When a substrate-free layer, 0.67 nm thick, parallel to the (101) plane of intermetallic Os2Al3 (I4/mmm) (11-layer slab, Al-terminated on both sides, outermost Al–Al interlayer spacing 0.59 Å before relaxation, transport along [1-1-1] at 300 K) is calculated with RPBE on rescaled r²SCAN geometries (remark: not checked against measurements), the width-normalised ballistic conductance for a chemical potential shift of -0.2 eV is 3.55 G₀/nm, the width-normalised ballistic conductance for a chemical potential shift of -0.1 eV is 4.04 G₀/nm, the width-normalised ballistic conductance for a chemical potential shift of +0.1 eV is 3.38 G₀/nm and the width-normalised ballistic conductance for a chemical potential shift of +0.2 eV is 2.82 G₀/nm. We ran r2SCAN meta-GGA on a substrate-free layer, 0.7 nm thick, parallel to the (110) plane of Nb (Im-3m) (slab of 3 atomic layers, ordered N adlayer (6.4 atoms/nm²) on the top surface, 300 K, transport along [1-1-1]) (remark: not checked against measurements) and found that its conductance per unit width in the ballistic limit is 8.58 G₀/nm, its Sharvin conductance per unit area is 0.944 ×10¹⁵ S/m², its ballistic conductance per area normalized to the bulk value is 0.511, its bulk-normalized conductivity (CRTA, same τ as bulk) is 0.345 and its ballistic conductance normalized to the clean-film value in the same crystallographic direction is 0.677.